Simulation summary

formula & functional & remark & binding energy of the free neutral atom to the sheet (positive if bound) [eV] \\
\hline
Re interstitial impurity inside a free-standing trigonal-prismatic (2H) WSe$_{2}$ monolayer & r2SCAN+rVV10 & the same atoms are lower as another defect; not checked against measurements & 1.96 \\